DFT results

crystal; symmetry; method; remark; enthalpy of formation [eV/atom]
Pd3Au8; C2/m; MS-PBEl; doubtful: it includes the strain energy of another functional's geometry; -0.09